Computed values

* Pd (space group Fm-3m), (311) surface, 3.5 Å film: PBEsol surface energy γ 1.9 J m⁻² [experiment: Pd (fcc, Fm-3m): mean surface energy = 2.1 J/m²]
* intermetallic Y4ZnGa3 (space group Imm2), (1 0 0) facet, t_film = 4.0 Å: BEEF-vdW (remark: doubtful: it includes the strain energy of another functional's geometry) surface energy γ 1.2 J m⁻²
* HgP2 (mercury phosphide) (space group Cm), (11-20) facet, t_film = 8.3 Å: r2SCAN+SOC (remark: doubtful: it includes the strain energy of another functional's geometry) surface energy γ 0.6 J m⁻²
* SrAu6Si (strontium gold silicide) (space group R-3m), (10-10) facet, t_film = 5.8 Å: PBEsol surface energy γ 0.8 J m⁻²
* intermetallic Fe2Ir (space group C2/m), (0 0 1) facet, t_film = 11.7 Å: SevenNet-0 (machine-learned potential) surface energy γ 1.9 J m⁻²
* intermetallic Y3ScAg2 (space group P4/mmm), (1 1 0) facet, t_film = 5.0 Å: r²SCAN surface energy γ 1.0 J m⁻²
* Pd2Si (space group P4/nmm), (100) surface, 5.6 Å film: SevenNet-l3i5 (machine-learned potential) surface energy γ 1.1 J m⁻²
* D019 Ir3W (space group P63/mmc), (0001) facet, t_film = 4.4 Å: r²SCAN surface energy γ 2.7 J m⁻²